Task: estimate the HSE06-D3(BJ)//r2SCAN+rVV10 with a ωB97M-V cluster correction result for the reaction SiCl2(g) + Cl* → SiCl3* (insertion in a surface bond) at a surface Si atom that is rebonded to a step on stepped Cl-covered Si(001)-(2×1) with SB steps of the rebonded type (4.73 nm² surface cell) (remark: not checked against measurements).
Answer: E<sub>ads</sub> before reaction (negative = bound) -0.56 eV and energy of the product relative to the separated reactants -1.87 eV

Q: What does HSE06-D3(BJ)//r2SCAN+rVV10 give for the reaction H(g) + H* → H2(g) (abstraction by a radical) at a surface Si atom on H-covered Si(001)-2×1, with one C atom just under the site (2.36 nm² cell) (remark: not checked against measurements)?
A: The E<sub>ads</sub> before reaction (negative = bound) is 0.00 eV, the reaction energy ΔE, separated reactants → separated products is -0.97 eV, the energy change from separated reactants to products still adsorbed on the surface is -1.04 eV and the energy needed to release the adsorbed product into the gas phase is 0.07 eV.

Task: estimate the r2SCAN+rVV10 result for the etch step Br2(g) → Br (on 1 Al and 1 N) + Br (on 1 Al) (Br2 breaking its Br-Br bond) on bare AlN(10-10) (0.93 nm² cell) (remark: not checked against measurements).
Answer: adsorption energy E<sub>ads</sub> before reaction (negative = exothermic) -1.59 eV and E(product) − E(separated reactants) -2.74 eV

Task: estimate the HSE06-D3(BJ)//r2SCAN+rVV10 result for the reaction Si2H6(g) → Si2H5* + H* (dissociative adsorption) at the two atoms of one dimer (bare Si and bare Si) on clean Si(001)-2×1, with one P atom in the nearest like top site that isn't bonded to the site (2.36 nm² cell) (remark: not checked against measurements).
Answer: E<sub>ads</sub> before reaction (negative = bound) -0.84 eV and energy of the product relative to the separated reactants -2.77 eV

Q: What does r2SCAN+rVV10 give for the etch step (*O)2ZrF2 + HF(g) → (*O)ZrF3···*OH (HF adding across the Zr-O back bond; once the site has reacted with 1 HF; Zr in place of the reacting Si atom; the site also has a dative bond to *OH) on α-cristobalite SiO2(101) with 4.9 single silanols per nm² (1.63 nm² cell) (remark: not checked against measurements)?
A: The E<sub>ads</sub> before reaction (negative = bound) is -0.73 eV, the E(product) − E(separated reactants) is -0.80 eV and the ΔE (separated reactants → product, best site) is -0.89 eV.

Q: What does r2SCAN+rVV10 give for the etch step (*N)2(*NH)Si(CH3) + HF(g) → (*N)2SiF(CH3)···*NH2 (HF adding across the Si-N back bond (to *NH)) on β-Si<sub>3</sub>N<sub>4</sub>(0001) with a mixed termination of 6.0 NH<sub>2</sub> nm⁻² and 6.0 NH nm⁻² (1.50 nm² surface cell) (remark: not checked against measurements)?
A: The adsorption energy E<sub>ads</sub> before reaction (negative = exothermic) is -0.79 eV, the E(product) − E(separated reactants) is 0.44 eV and the reaction energy ΔE at the best site identified (product minus isolated reactants) is 0.37 eV.

Q: What does HSE06-D3(BJ)//r2SCAN+rVV10 give for the reaction O-MoO2Cl* + H2O → O-MoO2(OH)* + HCl (co-reactant's ligand exchange; following O-H* + MoO2Cl2 → O-MoO2Cl* + HCl; the grafted Mo is bonded to two O of the surface) on monoclinic HfO<sub>2</sub>(-111) with hydroxyl coverages of 2.3 OH/nm² (terminal) and 2.3 OH/nm² (bridging) (1.31 nm² surface cell) (remark: not checked against measurements)?
A: The E<sub>ads</sub> before reaction (negative = bound) is -1.38 eV, the reaction energy ΔE, separated reactants → separated products is 0.34 eV, the energy change from separated reactants to products still adsorbed on the surface is 0.03 eV and the energy needed to release the adsorbed product into the gas phase is 0.31 eV.

Q: What does HSE06-D3(BJ)//r2SCAN+rVV10 give for the reaction O-H* + InEt3 → O-InEt2* + C2H6 (first ligand exchange) on hydroxylated wurtzite ZnO(0001), with 5.6 bridging OH per nm² (1.08 nm² cell) (remark: not checked against measurements; the polar slab has an unscreened field)?
A: The E<sub>ads</sub> before reaction (negative = bound) is -1.99 eV, the reaction energy ΔE, separated reactants → separated products is -2.14 eV, the energy of reaction from isolated reactants to isolated products, at the best site identified is -2.42 eV, the energy change from separated reactants to products still adsorbed on the surface is -2.55 eV and the energy needed to release the adsorbed product into the gas phase is 0.40 eV.

Task: estimate the RPBE//r2SCAN+rVV10 result for the etch step (*Si)SiF3 + F2(g) → *SiF + SiF4(g) (F2 breaking the last Si-Si back bond; once the site has reacted with 2 F2) on Si0.5Ge0.5(100)-(2×1), with one F on each dimer atom (at a site where one Si atom starts bonded to F at 1.56, F at 1.59, F at 1.60, Si at 2.34 Å, 1.22 nm² cell) (remark: not checked against measurements; one random arrangement of the alloy).
Answer: E<sub>ads</sub> before reaction (negative = bound) 0.13 eV and overall reaction energy, separated reactants to separated products -7.82 eV

Task: estimate the RPBE//r2SCAN+rVV10 result for the reaction Hf(NEtMe)4 → Hf(NEtMe)3* + NEtMe* (dissociative adsorption) on uncovered TiN(100) surface (1.16 nm² surface cell) (remark: not checked against measurements; its electronic state is in doubt).
Answer: E<sub>ads</sub> before reaction (negative = bound) 1.32 eV

Q: What does HSE06-D3(BJ)//r2SCAN+rVV10 give for the reaction O-H* + Hf(NMe2)4 → O-Hf(NMe2)3* + HNMe2 (first ligand exchange) on hydroxylated MgO (111) surface carrying 13.1 bridging OH per square nanometre (0.91 nm² surface cell) (remark: not checked against measurements)?
A: The E<sub>ads</sub> before reaction (negative = bound) is -1.33 eV, the reaction energy ΔE, separated reactants → separated products is -2.30 eV, the energy of reaction from isolated reactants to isolated products, at the best site identified is -2.36 eV and the energy change from separated reactants to products still adsorbed on the surface is -2.22 eV.

Task: estimate the ωB97M-V//r2SCAN+rVV10 result for the reaction In(CH3)3(g) → In(CH3)2* + CH3* (dissociative adsorption; In(CH3)2 goes to the P atom and CH3 to the In atom) at the two atoms of one dimer (bare In and bare P) on clean InP(001)-(2×4) with surface heterodimers (2.77 nm² surface cell) (remark: not checked against measurements).
Answer: E<sub>ads</sub> before reaction (negative = bound) -0.92 eV and energy of the product relative to the separated reactants -1.38 eV

Q: What does r2SCAN+rVV10 give for the ligand transfer F* + SnCl4 → Cl* + SnFCl3, which hands Cl to a top Al atom (originally bonded to 2 O and 2 F) on amorphous Al<sub>2</sub>O<sub>3</sub> film surface carrying 7.2 fluorine atoms per nm² (1.11 nm² surface cell) (remark: not checked against measurements; one patch of a glass that a learned potential made; the surface is metastable, as it has a lower form)?
A: The E<sub>ads</sub> before reaction (negative = bound) is -0.74 eV, the overall reaction energy, separated reactants to separated products is 0.56 eV, the reaction energy with products still adsorbed, relative to the separated reactants is -0.68 eV and the energy of the desorbed gaseous product relative to its adsorbed state is 1.24 eV.

Q: What does rev-vdW-DF2//r2SCAN+rVV10 give for the reaction Si3H8(g) → Si2H5* + SiH3* (dissociative adsorption) at the two atoms of one dimer (bare Ge and bare Ge) on Ge(001)-(2×1) with all other surface sites capped by Cl (2.56 nm² surface cell) (remark: not checked against measurements)?
A: The E<sub>ads</sub> before reaction (negative = bound) is -0.81 eV and the ΔE<sub>rxn</sub> from the separated reactants to the product, at the most favourable site found is -1.91 eV.

Q: What does ωB97M-V//r2SCAN+rVV10 give for the reaction H2(g) + CH3* → H* + CH4(g) (exchange with a surface group; the molecule's H atom bonds to the surface group's C atom, and the rest of the molecule stays on the surface) at a surface Ga atom on otherwise clean GaAs(110) (a neighbouring As bears H, 1.35 nm² cell) (remark: not checked against measurements)?
A: The E<sub>ads</sub> before reaction (negative = bound) is -0.12 eV, the reaction energy ΔE, separated reactants → separated products is 0.02 eV, the energy change from separated reactants to products still adsorbed on the surface is -0.24 eV and the energy needed to release the adsorbed product into the gas phase is 0.26 eV.

Q: What does rev-vdW-DF2//r2SCAN+rVV10 give for the reaction C-H* + MoO2Cl2 → C-MoO2Cl* + HCl (ligand exchange on a hydrogen-ended surface) on diamond(111), with one H on each top C atom (0.88 nm² cell) (remark: not checked against measurements)?
A: The E<sub>ads</sub> before reaction (negative = bound) is -0.34 eV, the reaction energy ΔE, separated reactants → separated products is 1.70 eV, the energy change from separated reactants to products still adsorbed on the surface is 1.41 eV and the energy needed to release the adsorbed product into the gas phase is 0.28 eV.